{"compound": "reaction Si3H8* → SiH3SiHSiH3* + H* on Si-terminated CoSi2(111) precovered with 2.7 Me-amd per nm²", "system": "1.49 nm² cell, Me-amd: N,N'-dimethylacetamidinate", "method": "harmonic transition-state theory on RPBE//rev-vdW-DF2", "remark": "the layer rearranges into a lower form than its reference; the layer has a lower arrangement that the search missed; the surface itself rearranges; the layer rearranges into a higher form than its reference, and a lower one may exist", "300 °C reverse rate constant per site at unit coverages, log10(k/s⁻¹)": 13.1}
{"compound": "reaction Mo(CH3C(O)CC(CH3)O)(acac)* → Mo(acac)* + CH3C(O)CC(CH3)O* on Mo(110) precovered with 11.4 O per nm²", "system": "1.75 nm² cell, acac: acetylacetonate", "method": "harmonic transition-state theory on r²SCAN+rVV10//rev-vdW-DF2", "remark": "the same calculation in rev-vdW-DF2 missed its lab check on clean surfaces' barriers; the layer has a lower arrangement that the search missed; the layer rearranges into a higher form than its reference, and a lower one may exist; the barrier may be too low, as DFT didn't follow the whole path", "300 °C reverse rate constant per site at unit coverages, log10(k/s⁻¹)": -13.1}
{"compound": "SiH3Cl(a) → SiH2Cl(a) + H(a) on Si-terminated t-MoSi2(112) predosed to a coverage of 6.5 Br atoms/nm²", "system": "slab cell with a surface area of 1.24 nm²", "method": "harmonic transition-state theory on r²SCAN+rVV10//rev-vdW-DF2", "remark": "the same calculation in rev-vdW-DF2 missed its lab check on clean surfaces' barriers; the surface itself rearranges; the layer rearranges into a higher form than its reference, and a lower one may exist; the layer has a lower arrangement that the search missed; the barrier may be too high, as the path starts above the reactants' lowest state", "300 °C reverse rate constant per site at unit coverages, log10(k/s⁻¹)": 4.3}
{"compound": "the reaction Ta(CH3O)4(NH3)* → Ta(CH3O)4(NH2)* + H* on N-terminated ε-TaN(10-11)", "method": "harmonic transition-state theory on optB88-vdW//rev-vdW-DF2", "remark": "the same calculation in rev-vdW-DF2 missed its lab check on barriers; a bond is so stretched that an adsorbate may be little more than its pieces", "300 °C reverse rate constant per site at unit coverages, log10(k/s⁻¹)": -4.0}
{"compound": "reaction Ru(CH2CHCHCH2)(PhEt)* → Ru(CH2CHCHCH)(PhEt)* + H* on Ru(10-15)", "system": "PhEt: ethylbenzene", "method": "harmonic transition-state theory on RPBE//rev-vdW-DF2", "remark": "an adsorbate's ring lies on the surface, and has nearly left its metal", "300 °C reverse rate constant per site at unit coverages, log10(k/s⁻¹)": -4.4}
{"compound": "the reaction CF3CHCHC(CF3)O* → CF3CCHC(CF3)O* + H* on Al/Cu-terminated θ-CuAl2(101)", "method": "harmonic transition-state theory on RPBE//rev-vdW-DF2", "300 °C reverse rate constant per site at unit coverages, log10(k/s⁻¹)": 3.8, "reactive sticking coefficient at 300 °C (log10)": -9.4}
{"compound": "reaction Pt(CH3)(Cp)* → Pt(CH3)* + (Cp)* on Pt(111)", "method": "harmonic transition-state theory on r²SCAN+rVV10//rev-vdW-DF2", "remark": "the same calculation in rev-vdW-DF2 missed its lab check on barriers; the saddle has no imaginary mode on a rigid slab", "300 °C reverse rate constant per site at unit coverages, log10(k/s⁻¹)": 7.0}
{"compound": "decomposition of surface-bound Ir(CH2CHCH2)(CO)3 to surface-bound Ir(CH2CHCH)(CO)3 and hydrogen adatom on Ir(111)", "method": "harmonic transition-state theory on RPBE//rev-vdW-DF2", "remark": "the barrier may be far too high, as the path may not begin at the reactant's lowest pose; it probably has a faster way to split", "300 °C reverse rate constant per site at unit coverages, log10(k/s⁻¹)": 6.5, "reactive sticking coefficient at 300 °C (log10)": 0.0}
{"compound": "the reaction Al(C2H5)(Cp)* → Al(C2H5)* + (Cp)* on Al/Ru-terminated RuAl(110)", "method": "harmonic transition-state theory on rev-vdW-DF2", "remark": "this method missed its lab check on barriers", "300 °C reverse rate constant per site at unit coverages, log10(k/s⁻¹)": 8.7}
{"compound": "H2O* + F* → HF* + OH* reaction on η2-phase CuAl(001) (Al/Cu-terminated, b < c < a)", "method": "harmonic transition-state theory on rev-vdW-DF2", "remark": "this method missed its lab check on barriers", "300 °C reverse rate constant per site at unit coverages, log10(k/s⁻¹)": 11.6}
{"compound": "Zn–(Me-amd) bond cleavage in Zn(Me-amd)(C2H5)* on Co(0001), giving Zn(C2H5)* + Me-amd*", "system": "Me-amd: N,N'-dimethylacetamidinate", "method": "harmonic transition-state theory on rev-vdW-DF2", "remark": "this method missed its lab check on barriers; no saddle, as the path falls straight to the products; a reactant or product has no intact minimum", "300 °C reverse rate constant per site at unit coverages, log10(k/s⁻¹)": 7.2}
{"compound": "dissociation of adsorbed BHOC(CH3)(CHC(CH3)(O)) into acac* and BH* on Rh(100)", "system": "acac: acetylacetonate", "method": "harmonic transition-state theory on rev-vdW-DF2", "remark": "this method missed its lab check on barriers; a lower path, on which other bonds change too, may exist; the barrier may be far too high, as the path may not begin at the reactant's lowest pose; further bonds break past the saddle", "300 °C reverse rate constant per site at unit coverages, log10(k/s⁻¹)": 2.8}
{"compound": "the reaction Si3H8* + Cl* → SiH3SiH2SiH2* + HCl* on Co/Si-terminated CoSi(100) precovered with 8.5 Cl per nm²", "system": "1.17 nm² cell", "method": "harmonic transition-state theory on optB88-vdW//rev-vdW-DF2", "remark": "the same calculation in rev-vdW-DF2 missed its lab check on clean surfaces' barriers; the surface itself rearranges; the layer rearranges into a higher form than its reference, and a lower one may exist; the barrier may be too high, as the path starts above the reactants' lowest state", "300 °C reverse rate constant per site at unit coverages, log10(k/s⁻¹)": -4.3}
{"compound": "elementary step SiHCl3* → SiHCl2* + Cl* on the Cl-precovered (8.9 per nm²) Si-terminated Mo3Si(110) surface", "system": "slab cell with a surface area of 1.35 nm²", "method": "harmonic transition-state theory on rev-vdW-DF2", "remark": "this method missed its lab check on clean surfaces' barriers; the layer rearranges into a higher form than its reference, and a lower one may exist; the saddle has no imaginary mode on a rigid slab; the surface itself rearranges; DFT didn't follow the whole path; the saddle is mainly another motion than the bond's breaking", "300 °C reverse rate constant per site at unit coverages, log10(k/s⁻¹)": 2.3}
{"compound": "the reaction SiBr2N(CH3)2* → SiBrN(CH3)2* + Br* on Si/Ti-terminated C54-TiSi2(131) (axes a < b < c)", "method": "harmonic transition-state theory on RPBE//rev-vdW-DF2", "remark": "a pose with a barely broken bond is lower; the path may not begin at the reactant's pose", "300 °C reverse rate constant per site at unit coverages, log10(k/s⁻¹)": 7.1}
{"compound": "Ti(CH3)Cl3* + Al* → Ti(CH3)Cl2* + AlCl* on Al-terminated Al3Ti(110)", "method": "harmonic transition-state theory on r²SCAN+rVV10//rev-vdW-DF2", "remark": "the same calculation in rev-vdW-DF2 missed its lab check on barriers; may include the slab's own magnetism", "300 °C reverse rate constant per site at unit coverages, log10(k/s⁻¹)": 4.5}